Computed values

Compound  Space group  System  Theory  Remark  Result
TiGeO4  F-43m  P = 3 GPa  DFT (r2SCAN)  doubtful: two programs disagree under PBEsol  mean NN distance 1.730 Å
NaLaSn2O6  I-42m  +2% biaxial strain in (110), no Poisson relaxation  DFT (PBEsol)  -  mean NN distance 2.169 Å; d_min(Na–first shell) 2.641 Å; longest Na–neighbour distance in the first coordination sphere 2.830 Å
YScGa2N4  Cm  on the lattice of YScAl2N4  DFT (r2SCAN)  -  mean NN distance 2.088 Å; mean distance between the Ga site and its first-shell neighbors 2.151 Å
NaTa3O8  Pmmn  +2.4% strain along the [010] axis, no transverse cell relaxation  DFT (PBEsol)  -  mean NN distance 1.910 Å; d_min(Ta–first shell) 1.773 Å; longest Ta–neighbour distance in the first coordination sphere 2.035 Å
ordered Zr0.5Hf0.5O2  Cmmm  fixed ZrTiO4 cell  DFT (PBE)  -  mean NN distance 2.040 Å; average of the 6 shortest interatomic distances from the Hf site 2.044 Å
PbSi3C4  R3m  on the lattice of GeSi3C4  DFT (PBEsol)  -  mean NN distance 1.816 Å; average of the 4 shortest interatomic distances from the Pb site 2.219 Å
Sn2GeSi  Cm  +1.6% uniaxial strain along [100], other dimensions held  DFT (PBE)  -  mean NN distance 2.567 Å; d_min(Si–first shell) 2.380 Å; longest Si–neighbour distance in the first coordination sphere 2.672 Å
HfZrN2  Pmmn  +2% biaxial strain in the (001) plane, other dimensions held  DFT (r2SCAN)  -  mean NN distance 2.273 Å; d_min(Hf–first shell) 2.258 Å; longest Hf–neighbour distance in the first coordination sphere 2.296 Å
MoSeTe  P-3m1  +2.4% biaxial strain in (0001), no Poisson relaxation  rev-vdW-DF2  -  mean NN distance 2.629 Å; d_min(Se–first shell) 2.577 Å; longest Se–neighbour distance in the first coordination sphere 2.577 Å
wurtzite ZnSe  P63mc  +1.5% biaxial strain in the (0001) plane, other dimensions held  DFT (PBEsol)  -  mean NN distance 2.463 Å; d_min(Zn–first shell) 2.463 Å; longest Zn–neighbour distance in the first coordination sphere 2.468 Å
AuScO2  P63/mmc  +1.5% (0001) biaxial strain  DFT (PBEsol)  doubtful  mean NN distance 2.053 Å; d_min(O–first shell) 2.031 Å
WGePt  I4mm  fixed WGeSi cell  DFT (PBE)  -  mean NN distance 2.664 Å; average of the 10 shortest interatomic distances from the Pt site 2.690 Å
CsLa2CAs  P4mm  fixed CsY2CAs cell  DFT (PBEsol)  -  mean NN distance 2.727 Å; average of the 2 shortest interatomic distances from the La site 2.480 Å
KNbO3  Amm2  -  DFT (PBEsol)  doubtful  mean NN distance 2.077 Å; longest K–neighbour distance in the first coordination sphere 2.960 Å
CdTeMoO6  -  sheet, +3% uniaxial strain in its plane, at right angles to a shortest lattice vector, other dimensions held  DFT (r2SCAN)  -  mean NN distance 1.865 Å; geometric thickness (center to center of the outermost atoms) 7.750 Å; d_min(O–first shell) 1.707 Å; longest O–neighbour distance in the first coordination sphere 1.888 Å
TiSiC2  P63mc  on the lattice of HfSiC2  DFT (PBEsol)  -  mean NN distance 1.983 Å; average of the 4 shortest interatomic distances from the Ti site 2.078 Å
NaBa4Bi3O  I4/mcm  +3% strain along the [001] axis, no transverse cell relaxation  DFT (PBEsol)  -  mean NN distance 2.900 Å; d_min(Ba–first shell) 2.560 Å; longest Ba–neighbour distance in the first coordination sphere 2.560 Å
Sn2SiS4  P21/c  +4.5% uniaxial strain along [010], other dimensions held  rev-vdW-DF2  -  mean NN distance 2.300 Å; d_min(Sn–first shell) 2.694 Å; longest Sn–neighbour distance in the first coordination sphere 2.831 Å
GeSSe  -  nanosheet, fixed PtSSe cell  DFT (PBE)  -  mean NN distance 2.502 Å; geometric thickness (center to center of the outermost atoms) 2.998 Å; average of the 6 shortest interatomic distances from the Ge site 2.547 Å
Co2Pd  P4/mmm  fixed Co2Cu cell  DFT (PBEsol)  -  mean NN distance 2.340 Å; average of the 10 shortest interatomic distances from the Pd site 2.369 Å
Zr3SeS5  -  nanosheet  DFT (PBEsol)  -  mean NN distance 2.562 Å; geometric thickness (center to center of the outermost atoms) 3.071 Å; a 6.321 Å; average of the 6 shortest interatomic distances from the Zr site 2.571 Å
NaMgBO3  C2/c  +1% strain along the [100] axis, no transverse cell relaxation  DFT (PBE)  -  mean NN distance 1.702 Å; d_min(Mg–first shell) 2.093 Å; longest Mg–neighbour distance in the first coordination sphere 2.136 Å
TaSn4S10  P-3m1  +1.6% strain along the [1-100] axis, no transverse cell relaxation  rVV10  -  mean NN distance 2.597 Å; d_min(S–first shell) 2.555 Å; longest S–neighbour distance in the first coordination sphere 2.629 Å
CaCu2P2  I4/mmm  fixed CaPd2P2 cell  DFT (r2SCAN)  -  mean NN distance 2.536 Å; average of the 4 shortest interatomic distances from the Cu site 2.423 Å